Calculated properties

In2AlGaSe2Te2 (Pm, No. 6), two-dimensional (2D) nanosheet, 1 layer | HSE06@PBE (remark: doubtful) | ionization energy 6.1 eV
(010)-oriented TaNbO5 surface (Cm, No. 8), 7.7 Å film | PBEsol | ionization energy 6.5 eV
Pb2ZrTiO6 (I4mm) | HSE06 | calculated E_g 3.7 eV
(10-11)-oriented Co6MoSi6 surface (P6/mmm, No. 191), 7.3 Å film | PBE | specific surface energy 2.1 J/m²
iridium ditelluride (IrTe2) (C2/m, No. 12) | PBE (remark: doubtful: it includes the strain energy of another functional's geometry) | heat of formation -0.1 eV atom⁻¹
(11-20)-oriented GaAlNAs surface (P3m1, No. 156), 5.4 Å film | PBEsol | calculated E_g 0.5 eV
SiGe (Cm), (010) surface, 4.0 Å film, hydrogen-capped | HSEsol | ionization energy 5.5 eV
BiSb3Se2Te4, two-dimensional (2D) nanosheet | PBE | heat of formation -0.2 eV atom⁻¹
Heusler LiPd2Ge (Fm-3m, No. 225), neutral Li antisite on the Pd site, 32-atom cell, from the pure elements | PET-OMAD-S (machine-learned potential) | ΔE_f 0.3 eV
Sn2Si3CGe4 (Imm2, No. 44) | PBE | calculated E_g 0.0 eV
MgZnO2 (I41/amd), (001) surface, 6.5 Å film | HSE06@PBE | electron affinity 3.1 eV
CaMg3F8 (Immm, No. 71) | HSE06@PBE | calculated E_g 8.9 eV
GeSiO4 (C2221), (110) surface, 15.0 Å film | HSE06@PBE | calculated E_g 6.2 eV
Cd4HgS5 (R3m), (11-20) surface, 8.4 Å film | PBE | specific surface energy 0.3 J/m²
(100)-oriented KMgBi surface (P4/nmm, No. 129), 7.3 Å film | PBEsol | specific surface energy 0.5 J/m²
(100)-oriented InGa2N3 surface (Cmc21, No. 36), 10.0 Å film | HSE06@PBE | electron affinity 4.7 eV
CdAsSe3 (R-3) | r2SCAN+D3(BJ) | elastic tensor component C33 29.70 GPa | elastic tensor component C44 8.93 GPa | Poisson's ratio (Voigt–Reuss–Hill average) 0.262
(100)-oriented Pb3STe2 surface (I4/mmm, No. 139), 8.9 Å film | r2SCANh | calculated lowest direct band-gap energy E_dir 1.359 eV
Ge3Si7 (Cm), neutral Si vacancy (site 7 of 7), 30-atom cell | WC | calculated E_gap (HOMO-LUMO) 0.000 eV
(100)-oriented MoGeSi surface (I4mm, No. 107), 4.9 Å film | optB88-vdW | vacuum work function 4.9 eV
LiNa3O2 (Ibam, No. 72) | PBE | bulk modulus B 35 GPa
MgCdSe2 (I-42d, No. 122), Bi on the Se site, 1 in 16 | PBE0 | calculated E_gap (HOMO-LUMO) 1.106 eV
MnFeCo3Ni3 (P4mm) | MACE-MPA-0 (machine-learned potential) | heat of formation 0.0 eV atom⁻¹
(100)-oriented AgLiS surface (Cmcm, No. 63), 6.8 Å film | PBE | ionization energy 4.8 eV
PbRuO4 (P-421m) | MACE-MPA-0 (machine-learned potential) | elastic tensor component C44 9.42 GPa
tantalum nitride (TaN), (10-10)-oriented film, about 8 Å thick, with Hf for the outermost Ta | HSE06 | calculated E_g 0.0 eV
In2GaAl2As5 (Cm), neutral Al-on-As antisite (next to 4 In), 30-atom cell | PBEsol | mean outward NN displacement Δr around the defect 0.004 Å | largest displacement magnitude among host-lattice atoms 0.166 Å
palladium(II) selenide (PdSe) (P63/mmc, No. 194) | LDA (remark: doubtful: it includes the strain energy of another functional's geometry) | heat of formation -0.3 eV atom⁻¹
Si3Ge (P-4m2) | PET-OMat-S (machine-learned potential) | elastic tensor component C44 69.11 GPa
VTaC2 (P4/mmm), (110) surface, 8.6 Å film | PBEsol | ⟨d_NN⟩ 2.061 Å | distance between the top and bottom atomic planes of the slab 6.580 Å | shortest interatomic distance d_min 1.929 Å
SbTe2I (Pmma, No. 51), neutral vacant Sb site, 32-atom cell | r2SCAN | density of electronic states g(E) within roughly 0.4 eV on either side of the Fermi level 0.406 states/eV per atom
(10-10)-oriented Al2NP surface (R-3m, No. 166), 5.5 Å film | revPBE | vacuum work function 4.5 eV